Simulation summary

We ran PBEsol+DMFT on a neutral nitrogen vacancy (Vac_N) (site 3 of 4) in C1 N4 V2 W3 (space group P3m1, #156) (40-atom cell) and found that its largest persistent d-electron local moment in the paramagnet is 0.100 μ_B and its maximum short-time (τ = 0) d-shell moment is 1.717 μ_B.
We ran SCAN+rVV10 on a two-dimensional (2D) nanosheet of Cl3 Li1 Zn1 and found that its ionization potential (IP) is 8.21 eV.
When Hg1 Mg3 Se4 (space group P-43m, #215) is calculated with PET-OMat-S (machine-learned potential), the Hill shear modulus is 14.55 GPa, the E_VRH is 39.27 GPa, the C11 is 54.82 GPa, the C12 is 37.80 GPa, the C44 is 20.84 GPa and the max. Γ phonon freq. (computed cell) is 284.3 cm-1.
We ran DD-r2SCANH on lead incorporated on the barium sublattice (Pb_Ba) in Ba1 O4 Sr3 (space group Cmmm, #65) (1 in 4) and found that its theoretical max. energy gap near EF is 4.721 eV and its theoretical ε(lowest unoccupied) − ε(highest occupied) is 4.721 eV.
When a neutral Se-on-S antisite (site 1 of 3) in Hf2SnS3Se3 (space group P3m1) (63-atom cell) is calculated with optB88-vdW, the theoretical max. energy gap near EF is 0.245 eV and the theoretical ε(lowest unoccupied) − ε(highest occupied) is 0.245 eV.
When selenium incorporated on the sulfur sublattice (Se_S) (next to 3 Cu and 1 Si) in Cu2 S3 Si1 (space group Cm, #8) (1 in 18) is calculated with evGW0@r2SCAN, the theoretical max. energy gap near EF is 1.901 eV and the theoretical ε(lowest unoccupied) − ε(highest occupied) is 1.901 eV. Experiment gives undoped Cu2 S3 Si1 (phase not stated) a band gap of 2.56 eV.
When CsMnBr3 (cesium manganese bromide) (space group P63/mmc, #194) is calculated with DFT-PBEsol (remark: not the ground state), the maximum site-projected spin moment is 4.369 μ_B, the magnetocrystalline anisotropy energy (positive for an easy axis) is -0.027 meV per atom, the magnetocrystalline anisotropy constant K (K > 0 for an easy axis) is -0.139 MJ/m³ and the orbital magnetic moment of the most magnetic element is 0.012 μ_B. Measurements on it find an ordered moment of 3.5 μB (CsNiCl3 type, for Mn, 4.5 K).
We ran SCAN on indium incorporated on the aluminum sublattice (In_Al) in γ-titanium aluminide (1 in 16) (remark: doubtful: it includes the strain energy of another functional's geometry) and found that its substitution energy is 0.26 eV.